Calculated properties

Task: estimate the r2SCAN with HSE06 band edges result for a substitutional W impurity at the Ta site in LaTaO4 [Cmc21, no. 36] (remark: The perfect crystal gains by a distortion that a defect or a carrier set off in another calculation, so it is probably unstable at 0 K, and these numbers are for the undistorted form).
Answer: N_unpaired (q = +1) 0.00, N_unpaired (q = 0) 1 and N_unpaired (q = -1) 2